Relaxed structures from a DFT study of these cases:
- an O vacancy with added F near the interface of Al2SiO5 on GaN(0001)
- an O vacancy near the interface of Al2SiO5 on GaN(0001)

They can include metastable forms and reference structures, such as a clean host or a free molecule. Learned potentials proposed many of the starting structures, and made any amorphous part.

A periodic cell (Al30FGa75H4N75O75Si15, charge +1), relaxed in HSE06:
275
Lattice="11.4785 0 0 -0.4415 11.47 0 0.5053 -0.5656 23.5528" pbc="T T T"
N 3.581 0.929 0.045
N 0.465 1.668 0.073
N 2.697 3.966 0.099
N 8.071 5.555 0.088
N 10.278 7.849 0.076
N 7.233 8.608 0.062
N 0.989 10.141 0.055
N 9.374 10.875 0.09
Ga 8.452 0.729 0.5
Ga 5.379 1.498 0.501
Ga 7.569 3.735 0.556
Ga 4.509 4.518 0.586
Ga 1.42 5.301 0.642
Ga 9.868 6.011 0.628
Ga 6.692 6.827 0.638
Ga 3.635 7.537 0.55
Ga 5.847 9.839 0.575
Ga 2.809 10.563 0.61
Ga 2.239 2.197 0.703
Ga 10.68 3.005 0.658
Ga 0.582 8.334 0.665
Ga 8.933 9.085 0.735
Ga -0.339 11.384 0.728
N 8.463 0.69 2.487
N 5.392 1.447 2.487
N 7.592 3.739 2.525
N 3.612 7.56 2.545
N 5.842 9.882 2.541
N 2.286 2.193 2.628
N 10.681 2.979 2.604
N 4.508 4.496 2.56
N 1.423 5.294 2.593
N 9.819 6.038 2.584
N 6.718 6.808 2.595
N 0.557 8.332 2.599
N 2.752 10.618 2.57
N -0.353 11.379 2.646
N 8.941 9.1 2.651
Ga 6.708 0.188 3.177
Ga 3.64 0.926 3.204
Ga 8.902 2.467 3.183
Ga 5.829 3.228 3.172
Ga 2.748 3.997 3.202
Ga 11.137 4.765 3.222
Ga 8.04 5.522 3.191
Ga 4.941 6.285 3.179
Ga 1.879 7.061 3.239
Ga 10.269 7.816 3.239
Ga 7.15 8.592 3.212
Ga 4.075 9.339 3.184
Ga 0.996 10.115 3.242
Ga 9.342 10.9 3.231
Ga 0.521 1.701 3.258
N 6.711 0.18 5.144
N 8.913 2.46 5.146
N 5.829 3.226 5.138
N 4.94 6.283 5.141
N 3.626 0.929 5.166
N 0.528 1.693 5.207
N 2.74 3.986 5.165
N 11.136 4.754 5.171
N 8.041 5.517 5.155
N 1.863 7.058 5.187
N 10.262 7.825 5.187
N 7.149 8.589 5.168
N 4.065 9.346 5.151
N 0.98 10.118 5.191
N 9.354 10.89 5.18
Ga 11.565 -0.094 5.83
Ga 8.472 0.687 5.801
Ga 5.385 1.452 5.787
Ga 2.303 2.206 5.811
Ga 10.676 2.974 5.794
Ga 7.59 3.732 5.782
Ga 4.506 4.504 5.78
Ga 1.425 5.267 5.796
Ga 9.811 6.033 5.78
Ga 6.701 6.794 5.768
Ga 3.638 7.561 5.796
Ga 0.55 8.338 5.827
Ga 8.918 9.097 5.793
Ga 5.821 9.863 5.791
Ga 2.748 10.615 5.817
N 5.371 1.457 7.746
N 4.498 4.5 7.744
N 1.425 5.265 7.748
N 9.821 6.033 7.729
N 6.695 6.787 7.723
N 3.639 7.55 7.746
N 11.554 -0.103 7.801
N 8.48 0.682 7.76
N 2.292 2.198 7.785
N 10.678 2.969 7.754
N 7.59 3.725 7.754
N 0.562 8.35 7.784
N 8.922 9.089 7.75
N 5.814 9.862 7.752
N 2.736 10.609 7.786
Ga 8.044 5.536 8.312
Ga 7.147 8.568 8.348
Ga 6.701 0.186 8.353
Ga 3.623 0.915 8.405
Ga 0.51 1.689 8.388
Ga 8.925 2.458 8.388
Ga 5.809 3.237 8.379
Ga 2.741 3.996 8.389
Ga 11.141 4.754 8.357
Ga 4.939 6.273 8.406
Ga 1.881 7.048 8.384
Ga 10.267 7.821 8.356
Ga 4.052 9.317 8.415
Ga 9.336 10.862 8.422
Ga 0.979 10.13 8.465
N 6.685 0.208 10.291
N 11.153 4.747 10.316
N 8.066 5.542 10.252
N 1.889 7.04 10.319
N 10.301 7.811 10.297
N 7.137 8.55 10.287
N 3.615 0.91 10.378
N 0.482 1.685 10.358
N 8.929 2.47 10.385
N 5.811 3.248 10.365
N 2.729 3.992 10.363
N 4.939 6.244 10.376
N 4.048 9.284 10.373
N 9.289 10.858 10.406
N 0.965 10.164 10.49
Ga 7.595 3.779 10.805
Ga 9.831 6.043 10.849
Ga 5.827 9.851 10.848
Ga 5.374 1.448 10.945
Ga 2.263 2.195 10.879
Ga 6.711 6.774 10.909
Ga 0.577 8.312 10.935
Ga 11.47 -0.072 11.032
Ga 8.409 0.692 10.988
Ga 10.693 3.001 10.982
Ga 4.476 4.498 11.049
Ga 1.423 5.29 10.952
Ga 8.901 9.013 10.986
Ga 3.627 7.508 11.109
Ga 2.801 10.585 11.105
H 9.001 8.68 12.478
O 6.005 10.191 12.601
O 2.172 2.099 12.746
F 7.693 4.039 12.662
O 9.837 5.75 12.718
O 6.872 6.484 12.722
O 0.981 8.157 12.741
O 5.325 1.639 12.839
O 11.053 0.376 12.898
O 8.231 0.912 12.89
O 11.066 3.166 12.89
O 4.167 4.109 12.923
O 1.204 5.427 12.859
O 3.581 7.06 12.892
O 3.309 10.463 12.877
Al 0.567 1.784 13.523
Al 11.151 4.839 13.488
Al 3.772 2.239 13.609
Al 8.264 5.588 13.55
Al 6.747 1.272 13.827
Al 2.169 6.626 13.785
Al 9.525 0.129 13.889
Si 6.474 9.952 14.068
O 8.13 10.026 14.056
Si 0.573 8.782 14.169
Al 6.332 7.038 14.347
Si 4.284 4.731 14.45
O 10.512 8.889 14.43
Si 2.861 10.795 14.368
O 1.36 10.152 14.452
O 3.371 0.893 14.656
O 8.119 7.078 14.682
O 5.559 5.575 14.841
O 5.915 8.645 14.77
O 6.447 -0.192 14.948
O 8.752 4.527 14.861
Al 8.896 8.63 14.912
O 7.035 2.449 15.015
O 4.066 3.229 15.142
O 2.966 5.496 15.096
O 1.154 7.501 15.065
O 0.715 1.699 15.198
O 11.206 5.231 15.267
O 9.624 0.741 15.458
O 3.617 10.313 15.815
Si 9.768 4.76 16.019
Al 0.122 6.736 16.447
O 8.733 9.301 16.446
Al 5.631 -0.342 16.621
Al 1.102 0.837 16.58
Si 6.683 2.483 16.55
O 5.332 1.519 16.788
Al 3.626 2.419 16.769
O 10.105 3.356 16.817
O 0.815 10.589 16.865
Al 9.509 1.402 17.001
O 1.798 3.497 16.954
Al 2.803 5.048 16.971
O 9.717 6.115 16.952
O 6.6 3.919 17.207
O 2.719 0.987 17.315
O 1.487 6.174 17.425
O 11.198 8.158 17.377
Al 2.69 10.643 17.382
O 7.782 1.644 17.493
Al 0.243 3.245 17.667
O 3.906 6.608 17.687
O 6.731 6.768 17.694
O 6.552 10.198 17.66
O 4.023 3.89 17.757
Si 8.167 9.749 17.83
O 11.32 1.395 17.861
Si 0.425 9.432 17.953
Al 8.437 6.743 18.23
O 2.056 9.058 18.177
O 4.245 10.826 18.185
O 9.36 -0.24 18.258
Si 5.348 6.908 18.496
Al 2.433 7.324 18.456
Al 5.577 4.098 18.604
O 8.401 8.47 18.803
O 11.307 4.114 19.101
O 5.025 8.332 19.199
Al 5.474 10.08 19.189
O 11.255 10.21 19.172
Al 10.766 0.167 19.253
O 8.839 5.319 19.265
Al 7.545 1.729 19.378
O 9.165 2.551 19.43
O 5.406 5.61 19.539
O 6.202 2.816 19.627
Si 9.774 4.093 19.644
O 7.096 0.063 19.943
O 2.071 6.964 20.055
O 10.693 0.913 20.899
O 5.346 10.022 21.063
O 1.733 -0.373 21.314
O 7.664 1.969 21.328
O 1.42 2.578 21.329
O 10.146 3.811 21.267
O 2.327 4.734 21.329
O 9.387 7.317 21.311
O 4.611 2.625 21.412
O 6.344 7.512 21.363
O 2.923 9.044 21.383
O 8.032 9.854 21.351
Al 9.44 2.147 21.535
Si 6.24 2.936 21.517
O 6.684 4.481 21.496
Al 5.666 5.887 21.517
O 0.288 6.032 21.486
Si 2.417 6.365 21.506
O 4.051 6.694 21.503
O 0.231 8.651 21.466
Si 6.747 10.797 21.476
Al 0.469 4.241 21.615
Al 4.604 8.453 21.577
Al 7.924 8.142 21.719
Al 0.834 0.999 21.771
Al 3.054 3.213 21.807
Si 1.515 9.595 21.834
Si 10.871 7.321 21.873
H 4.032 0.363 22.58
H 8.536 5.005 22.623
H 9.885 10.229 22.626
N 7.17 -0.34 23.251
N 9.463 1.937 23.431
N 6.316 2.692 23.417
N 2.316 6.528 23.38
N 11.687 4.175 23.537
N 5.472 5.721 23.539
N 4.625 8.747 23.519

A periodic cell (Al30FGa75H4N75O76Si15, charge +1), relaxed in r2SCAN:
276
Lattice="11.4785 0 0 -0.4415 11.47 0 0.5053 -0.5656 23.5528" pbc="T T T"
N 0.506 1.672 0.047
N 2.756 3.951 0.014
N 11.22 4.741 0
N 7.264 8.578 0.025
N 1.033 10.141 0.037
N 3.624 0.894 0.086
N 8.094 5.541 0.069
N 10.313 7.85 0.072
N 9.419 10.868 0.077
N 4.981 6.263 0.361
Ga 8.504 0.725 0.5
Ga 5.416 1.454 0.531
Ga 7.612 3.71 0.558
Ga 1.487 5.278 0.597
Ga 9.91 6.004 0.627
Ga 3.608 7.581 0.561
Ga 5.91 9.839 0.578
Ga 2.835 10.566 0.629
Ga 2.288 2.206 0.656
Ga 10.726 2.996 0.656
Ga 4.491 4.429 0.656
Ga 6.781 6.833 0.66
Ga 0.601 8.352 0.686
Ga 8.963 9.086 0.716
Ga -0.294 11.394 0.709
N 8.501 0.684 2.483
N 5.43 1.426 2.512
N 7.632 3.737 2.533
N 5.882 9.872 2.537
N 2.318 2.192 2.604
N 10.718 2.974 2.599
N 4.527 4.483 2.627
N 1.462 5.287 2.572
N 9.849 6.039 2.577
N 6.759 6.805 2.618
N 3.649 7.565 2.564
N 0.583 8.335 2.611
N 8.969 9.098 2.633
N 2.783 10.607 2.579
N -0.316 11.374 2.63
Ga 6.753 0.18 3.188
Ga 3.665 0.926 3.203
Ga 0.558 1.696 3.247
Ga 8.944 2.46 3.183
Ga 5.875 3.206 3.182
Ga 2.751 3.981 3.222
Ga 11.173 4.762 3.208
Ga 8.084 5.507 3.204
Ga 4.974 6.282 3.203
Ga 1.895 7.049 3.236
Ga 10.292 7.816 3.241
Ga 7.19 8.601 3.227
Ga 4.116 9.354 3.2
Ga 9.382 10.897 3.225
Ga 1.025 10.116 3.255
N 6.743 0.173 5.144
N 8.943 2.458 5.136
N 5.855 3.225 5.137
N 3.648 0.928 5.161
N 0.555 1.691 5.194
N 2.757 3.984 5.171
N 11.161 4.759 5.156
N 8.065 5.522 5.154
N 4.966 6.29 5.152
N 1.889 7.06 5.18
N 10.284 7.827 5.184
N 7.177 8.591 5.171
N 4.094 9.349 5.155
N 1.006 10.12 5.196
N 9.383 10.886 5.171
Ga 11.589 -0.091 5.836
Ga 8.504 0.686 5.802
Ga 5.41 1.445 5.784
Ga 2.324 2.199 5.818
Ga 10.706 2.974 5.787
Ga 7.619 3.729 5.777
Ga 4.528 4.503 5.78
Ga 1.444 5.27 5.801
Ga 9.838 6.035 5.784
Ga 6.729 6.798 5.786
Ga 3.658 7.568 5.81
Ga 0.571 8.342 5.832
Ga 8.946 9.1 5.807
Ga 5.849 9.864 5.808
Ga 2.771 10.618 5.83
N 8.505 0.685 7.748
N 5.394 1.456 7.728
N 10.703 2.974 7.736
N 7.612 3.731 7.724
N 4.51 4.511 7.727
N 1.439 5.278 7.742
N 9.836 6.037 7.723
N 6.714 6.799 7.73
N 3.649 7.569 7.749
N 11.572 -0.1 7.798
N 2.31 2.199 7.779
N 0.573 8.356 7.782
N 8.936 9.092 7.757
N 5.833 9.864 7.758
N 2.756 10.614 7.79
Ga 8.057 5.53 8.318
Ga 6.727 0.194 8.357
Ga 3.651 0.924 8.408
Ga 0.527 1.694 8.393
Ga 8.943 2.47 8.382
Ga 5.831 3.244 8.359
Ga 2.754 4.002 8.382
Ga 11.155 4.755 8.357
Ga 4.948 6.284 8.399
Ga 1.892 7.06 8.396
Ga 10.28 7.822 8.368
Ga 7.163 8.58 8.379
Ga 4.074 9.331 8.445
Ga 9.353 10.867 8.431
Ga 0.996 10.137 8.475
N 8.065 5.542 10.241
N 6.716 0.221 10.279
N 8.945 2.487 10.343
N 5.815 3.263 10.298
N 2.729 4.004 10.341
N 11.159 4.751 10.302
N 4.932 6.272 10.348
N 1.89 7.059 10.325
N 10.304 7.809 10.306
N 7.143 8.571 10.321
N 3.644 0.926 10.37
N 0.498 1.687 10.355
N 4.062 9.31 10.401
N 9.3 10.855 10.404
N 0.978 10.171 10.488
Ga 5.412 1.467 10.933
Ga 2.283 2.205 10.867
Ga 7.591 3.786 10.866
Ga 1.424 5.3 10.944
Ga 9.823 6.033 10.855
Ga 6.71 6.776 10.893
Ga 5.842 9.885 10.92
Ga 11.477 -0.072 11.041
Ga 8.438 0.717 10.985
Ga 10.697 3.002 10.974
Ga 4.496 4.513 11
Ga 0.577 8.325 10.954
Ga 8.912 9.019 11.011
Ga 3.632 7.526 11.115
Ga 2.807 10.614 11.114
H 9.059 8.669 12.493
O 5.955 10.341 12.637
O 2.232 2.047 12.735
O 7.548 3.82 12.712
O 9.763 5.65 12.694
O 6.81 6.404 12.677
O 5.466 1.803 12.795
O 4.146 4.186 12.83
O 1.141 5.476 12.828
O 0.927 8.208 12.772
O 11.053 0.354 12.882
O 8.328 1.083 12.858
O 11.101 3.144 12.881
O 3.532 7.109 12.894
O 3.269 10.642 12.894
Al 0.596 1.744 13.489
Al 3.871 2.233 13.527
Al 7.105 2.266 13.468
Al 11.121 4.824 13.473
Al 8.16 5.433 13.496
Al 2.102 6.674 13.766
Al 9.487 0.161 13.892
O 8.111 10.071 14.004
Si 6.426 10.063 14.116
Si 0.523 8.843 14.21
Al 6.336 7.045 14.289
Si 4.25 4.773 14.371
Si 2.837 10.862 14.411
O 10.468 8.945 14.521
O 1.327 10.22 14.46
O 8.119 7.049 14.595
O 5.901 8.641 14.646
O 3.465 0.979 14.751
O 5.502 5.622 14.827
O 8.638 4.494 14.898
Al 8.81 8.639 14.876
O 4.143 3.24 14.997
O 2.862 5.443 14.99
O 0.75 1.57 15.143
O 1.104 7.537 15.084
O 6.482 -0.313 15.209
O 7.079 2.409 15.154
O 11.109 5.238 15.238
O 9.653 0.72 15.483
O 3.524 10.291 15.834
Si 9.691 4.729 16.016
Al 3.658 2.184 16.446
Al 11.51 6.734 16.435
O 8.499 9.2 16.448
Al 0.999 0.835 16.624
Si 6.621 2.424 16.651
Al 5.144 11.059 16.677
O 5.295 1.423 16.845
O 9.972 3.331 16.839
O 1.468 3.505 16.797
Al 2.582 4.902 16.787
O 0.693 10.566 16.913
Al 9.422 1.333 17.028
O 9.656 6.072 16.971
O 2.65 0.949 17.279
O 3.809 3.741 17.424
O 6.355 3.796 17.392
O 1.41 6.145 17.377
O 11.072 8.13 17.403
Al 2.575 10.602 17.375
O 3.847 6.539 17.453
O 6.729 6.777 17.524
O 7.746 1.649 17.629
Al 11.553 3.243 17.714
O 11.229 1.387 17.909
Si 8.111 9.687 17.883
O 6.504 10.177 17.892
Si 0.335 9.385 17.99
O 9.352 -0.318 18.232
Al 8.394 6.724 18.186
Si 5.289 6.791 18.202
O 1.972 8.987 18.158
O 4.132 10.713 18.207
Al 2.436 7.249 18.36
Al 5.09 3.831 18.671
O 8.375 8.406 18.859
O 11.26 4.244 19.089
O 4.905 8.11 19.097
Al 5.28 9.803 19.125
O 11.203 10.159 19.24
Al 10.708 0.123 19.288
O 8.738 5.364 19.347
O 5.329 5.535 19.298
Al 7.557 1.937 19.482
O 9.202 2.637 19.497
Si 9.764 4.196 19.704
O 6.094 2.836 19.782
F 3.69 3.562 19.866
O 2.215 6.889 20
O 7.505 0.381 20.308
O 10.693 0.931 20.914
O 5.501 9.982 20.918
Al 5.531 5.969 20.987
O 1.758 -0.358 21.288
O 1.449 2.585 21.276
O 10.214 3.898 21.311
O 9.46 7.234 21.308
O 6.383 7.449 21.285
O 2.994 9.105 21.336
O 0.3 8.648 21.447
O 8.126 9.764 21.373
Al 9.47 2.222 21.538
O 7.73 2.538 21.457
O 2.34 4.737 21.511
O 0.427 6.079 21.5
Si 2.381 6.357 21.513
Si 6.888 10.771 21.475
Si 6.113 2.883 21.634
Al 3.2 3.159 21.552
Al 0.548 4.228 21.643
O 4.064 6.717 21.595
Al 4.632 8.487 21.629
Al 0.859 1.02 21.736
O 4.658 2.109 21.658
Al 7.981 8.059 21.661
O 5.893 4.507 21.762
Si 1.567 9.621 21.812
Si 10.938 7.33 21.875
H 4.123 0.402 22.619
H 8.616 5.005 22.602
H 9.917 10.229 22.61
N 7.224 -0.375 23.254
N 9.507 1.929 23.438
N 2.338 6.561 23.422
N 6.338 2.672 23.549
N 4.677 8.76 23.521

A periodic cell (Al30FGa75H4N75O76Si15, charge +1), relaxed in r2SCAN:
276
Lattice="11.4785 0 0 -0.4415 11.47 0 0.5053 -0.5656 23.5528" pbc="T T T"
N 3.573 0.926 0.042
N 0.442 1.646 0.116
N 2.682 3.958 0.07
N 8.057 5.562 0.063
N 10.282 7.854 0.065
N 0.991 10.132 0.062
N 9.373 10.881 0.07
N 4.944 6.276 0.303
Ga 8.457 0.746 0.477
Ga 5.371 1.489 0.498
Ga 7.557 3.736 0.537
Ga 10.675 3.019 0.648
Ga 4.462 4.454 0.625
Ga 1.41 5.29 0.631
Ga 9.858 6.024 0.633
Ga 6.735 6.862 0.618
Ga 3.578 7.572 0.572
Ga 5.864 9.847 0.556
Ga 2.802 10.575 0.617
Ga 2.218 2.191 0.695
Ga 0.579 8.331 0.67
Ga 8.927 9.094 0.701
Ga -0.344 11.368 0.745
N 8.463 0.698 2.466
N 5.387 1.448 2.48
N 7.586 3.75 2.51
N 5.845 9.887 2.523
N 2.282 2.196 2.622
N 10.678 2.99 2.598
N 4.492 4.493 2.596
N 1.419 5.297 2.587
N 9.81 6.052 2.582
N 6.719 6.823 2.59
N 3.606 7.575 2.567
N 0.553 8.335 2.599
N 8.935 9.108 2.623
N 2.751 10.624 2.571
N -0.355 11.373 2.657
Ga 6.713 0.197 3.166
Ga 3.635 0.935 3.207
Ga 8.902 2.474 3.17
Ga 5.833 3.221 3.172
Ga 2.722 3.992 3.216
Ga 11.129 4.773 3.217
Ga 8.039 5.525 3.188
Ga 4.94 6.293 3.182
Ga 1.862 7.06 3.247
Ga 10.26 7.829 3.236
Ga 7.154 8.613 3.209
Ga 4.081 9.362 3.191
Ga 9.337 10.906 3.225
Ga 0.514 1.704 3.252
Ga 0.997 10.117 3.252
N 6.712 0.188 5.127
N 8.912 2.47 5.125
N 5.825 3.234 5.128
N 8.035 5.533 5.142
N 4.939 6.297 5.136
N 4.067 9.357 5.149
N 3.624 0.936 5.163
N 0.529 1.701 5.197
N 2.732 3.993 5.166
N 11.132 4.768 5.161
N 1.861 7.068 5.185
N 10.259 7.84 5.179
N 7.149 8.601 5.156
N 0.983 10.125 5.194
N 9.353 10.898 5.169
Ga 11.564 -0.084 5.832
Ga 8.473 0.699 5.795
Ga 5.384 1.457 5.785
Ga 2.3 2.21 5.822
Ga 10.675 2.982 5.787
Ga 7.591 3.741 5.768
Ga 4.501 4.514 5.779
Ga 1.419 5.277 5.801
Ga 9.809 6.048 5.777
Ga 6.699 6.809 5.773
Ga 3.633 7.574 5.805
Ga 0.546 8.35 5.836
Ga 8.918 9.111 5.797
Ga 5.824 9.877 5.793
Ga 2.747 10.626 5.83
N 8.487 0.694 7.741
N 5.378 1.464 7.73
N 10.683 2.978 7.733
N 7.593 3.739 7.716
N 4.493 4.517 7.726
N 1.425 5.281 7.737
N 9.82 6.049 7.717
N 6.694 6.807 7.717
N 3.631 7.567 7.746
N 8.92 9.104 7.745
N 5.821 9.874 7.743
N 11.561 -0.095 7.794
N 2.298 2.207 7.786
N 0.561 8.361 7.784
N 2.742 10.618 7.791
Ga 8.04 5.539 8.306
Ga 6.714 0.201 8.358
Ga 3.637 0.926 8.418
Ga 0.512 1.699 8.397
Ga 8.925 2.478 8.383
Ga 5.815 3.253 8.362
Ga 2.738 4.014 8.397
Ga 11.143 4.761 8.351
Ga 4.935 6.287 8.403
Ga 1.875 7.056 8.407
Ga 10.263 7.838 8.362
Ga 7.149 8.588 8.364
Ga 4.066 9.329 8.432
Ga 9.342 10.879 8.425
Ga 0.984 10.14 8.483
N 8.061 5.554 10.224
N 6.711 0.224 10.282
N 8.93 2.492 10.341
N 5.807 3.273 10.302
N 11.154 4.756 10.284
N 1.873 7.048 10.334
N 10.294 7.836 10.296
N 7.145 8.575 10.3
N 3.64 0.917 10.386
N 0.492 1.694 10.355
N 2.72 4.02 10.356
N 4.932 6.269 10.354
N 4.071 9.294 10.377
N 9.305 10.868 10.394
N 0.976 10.17 10.495
Ga 9.83 6.053 10.821
Ga 5.409 1.476 10.937
Ga 2.28 2.215 10.869
Ga 7.587 3.806 10.859
Ga 6.711 6.786 10.891
Ga 5.837 9.882 10.912
Ga 8.441 0.713 10.991
Ga 10.685 3.016 10.974
Ga 4.484 4.517 11.024
Ga 1.395 5.295 11.007
Ga 0.569 8.324 10.967
Ga 8.902 9.04 11.004
Ga 11.479 -0.063 11.055
Ga 3.618 7.52 11.118
Ga 2.814 10.588 11.118
H 9.04 8.768 12.505
O 9.802 5.762 12.642
O 6.111 10.295 12.62
O 2.237 2.11 12.723
O 7.573 3.854 12.711
O 6.861 6.444 12.676
O 5.497 1.819 12.794
O 0.915 8.165 12.778
O 11.089 0.361 12.905
O 8.381 1.071 12.867
O 11.074 3.154 12.852
O 4.172 4.155 12.87
O 1.092 5.43 12.886
O 3.517 7.039 12.876
O 3.344 10.355 12.863
Al 7.148 2.268 13.418
Al 0.615 1.796 13.46
Al 8.237 5.463 13.473
Al 3.883 2.238 13.564
Al 11.005 4.807 13.575
Al 2.091 6.629 13.78
Al 9.543 0.184 13.95
Si 6.485 10.065 14.135
O 8.176 10.086 14.131
Si 0.548 8.822 14.214
Al 6.37 7.033 14.3
Si 2.892 10.77 14.344
Si 4.281 4.758 14.4
O 1.339 10.215 14.413
O 10.494 8.89 14.545
O 3.494 0.867 14.554
O 8.144 6.99 14.64
O 9.15 4.466 14.651
O 5.974 8.64 14.673
O 5.567 5.581 14.819
O 2.948 5.5 15.041
Al 8.848 8.593 14.951
O 0.751 1.708 15.13
O 7.249 2.413 15.092
O 4.108 3.242 15.082
O 1.169 7.554 15.111
O 6.481 -0.266 15.156
O 11.348 5.213 15.358
O 9.809 0.735 15.557
O 3.566 10.262 15.808
Si 9.883 4.712 16.046
Al 0.968 0.772 16.508
Al 0.137 6.729 16.474
Al 5.603 -0.344 16.639
Si 6.718 2.42 16.564
O 8.628 9.086 16.559
Al 3.572 2.431 16.7
O 5.318 1.55 16.808
O 9.908 3.39 16.939
O 1.858 3.478 16.866
Al 2.788 5.057 16.861
O 9.709 6.124 16.884
O 0.701 10.528 16.852
Al 9.559 1.637 16.993
O 2.653 0.94 17.125
O 6.672 3.893 17.17
Al 2.633 10.641 17.328
O 1.518 6.167 17.441
O 3.927 6.678 17.503
O 6.767 6.827 17.517
O 11.181 8.088 17.509
O 7.796 1.598 17.554
O 4.047 3.95 17.648
O 6.534 10.154 17.792
O 11.348 1.391 17.923
Si 8.138 9.675 17.939
Si 0.402 9.405 18.001
Al 8.467 6.751 18.135
O 2.053 9.064 18.166
O 4.183 10.838 18.184
Al 0.913 3 18.261
Si 5.363 6.983 18.258
O 9.353 -0.383 18.379
Al 2.486 7.343 18.394
Al 5.575 4.092 18.477
O 8.351 8.382 18.945
O 4.986 8.297 19.134
O 11.399 4.097 19.193
O 8.858 5.317 19.209
Al 5.389 10.055 19.181
Al 10.759 0.127 19.264
F 2.144 2.429 19.275
O 5.439 5.664 19.322
O 11.317 10.205 19.251
Al 7.531 1.796 19.396
O 9.189 2.545 19.468
Si 9.814 4.096 19.58
O 6.194 2.938 19.652
O 7.057 0.183 20.039
O 2.214 6.955 20.017
O 10.67 0.907 20.919
Al 5.628 5.983 21.049
O 5.358 9.985 21.041
O 10.11 3.888 21.261
O 2.352 4.705 21.288
O 9.426 7.262 21.302
O 6.357 7.524 21.309
O 8.043 9.878 21.332
O 1.763 -0.341 21.359
O 7.644 2.155 21.356
O 4.566 2.47 21.42
O 2.927 9.038 21.389
Al 9.434 2.202 21.5
O 1.296 2.61 21.544
Si 6.146 2.947 21.527
O 0.404 6.081 21.481
Si 2.396 6.329 21.485
O 0.24 8.672 21.458
Si 6.742 10.804 21.463
Al 0.437 4.247 21.599
O 6.341 4.564 21.642
O 4.085 6.651 21.575
Al 7.966 8.15 21.592
Al 4.591 8.459 21.616
Al 3.012 3.15 21.748
Al 0.784 0.984 21.807
Si 1.523 9.614 21.838
Si 10.906 7.332 21.865
H 4.024 0.373 22.574
H 8.578 5.029 22.595
H 9.897 10.247 22.603
N 7.165 -0.335 23.239
N 9.457 1.957 23.413
N 6.285 2.697 23.441
N 2.317 6.523 23.384
N 11.663 4.208 23.541
N 7.741 8.05 23.542
N 4.627 8.75 23.529
